DFT results

compound; space group; case; functional; remark; result
AgGaP2S6; C2; sheet, 1 layer; r2SCAN; -; reciprocal of the direction-averaged inverse hole effective mass 1.070 m_e
Zn₆S₅Te; R3; S-site P (site 3 of 3), sublattice concentration 1/20; AK13; -; largest local spin magnetic moment μ_spin 0.182 μB
Ba₂Mg₆Ge₃; P31m; neutral Mg-site vacancy (10-fold site), 33-atom simulation cell; r2SCAN; -; "mean outward displacement of first-shell atoms from the defect site -0.017 Å; maximum change in position of a host atom 0.215 Å"
MgHf4Zn5; P4/mmm; (110) surface, 9.1 Å film; PBEsol; -; surface formation energy 1.67 J/m^2
YScN2; Pmmm; neutral Y vacancy (site 1 of 2), 24-atom cell; HSE06; doubtful: the moment doesn't fit the electron count, so bands are partly filled on this k-mesh; "calculated max. energy gap near E_F 0.622 eV; calculated E_LUMO − E_HOMO 0.000 eV; M_tot per cell 2.5 μB; largest local spin magnetic moment μ_spin 0.309 μB"
In₃Ga₂Al₂Sb₇; Cm; neutral In-site vacancy (site 2 of 3), 42-atom simulation cell; r2SCAN; doubtful: the moment doesn't fit the electron count, so bands are partly filled on this k-mesh; "M_tot per cell 0.773 μB; largest local spin magnetic moment μ_spin 0.164 μB"
Pb₃SnS₄; P2₁/m; Pb-site Sb (site 2 of 3), sublattice concentration 1/12; SG4; -; substitution energy 1.08 eV
PdAg₈; I4/mmm; neutral Ag-site vacancy (next to 11 Ag and 1 Pd), 27-atom supercell, Pd-rich conditions; PBEsol; -; energy of formation 1.06 eV
BiSO₃F; P2₁/m; -; HSE06; doubtful: it includes the strain energy of another functional's geometry; formation energy from the elements -1.46 eV/atom
Nb₂Ru(101̄0) surface; P3̄m1; film thickness 7.8 Å; r2SCAN+SOC; -; vacuum work function 3.95 eV
NbMoW₁₂Al₂; C2/m; -; AM05; doubtful: it includes the strain energy of another functional's geometry; mixing enthalpy with respect to R3̄m MoW₆Al and R3̄m NbW₆Al -0.023 meV atom⁻¹
Rb2PdI6; I4/m; neutral I vacancy (5-fold site), 36-atom cell, from the pure elements; PBEsol; -; energy of formation 1.01 eV
Ti₃ZnCN; P3̄m1; neutral Zn on the Ti site (next to 3 N), 48-atom host supercell, chemical potentials taken from the elemental phases; PET-OMAD-S (machine-learned potential); -; energy of formation 2.36 eV
KTlO2; R-3m; (11-20) surface, 5.2 Å film; PBEsol; -; calculated minimum direct band gap 1.550 eV
Sr₂TiO₃F₂; P4/nmm; -; HSE06; -; calculated minimum direct band gap 4.722 eV
ordered In₀.₅Ga₀.₅F₃; P3̄1c; -; r2SCAN; -; "lattice parameter a 4.991 Å; unit cell dimension c 9.335 Å"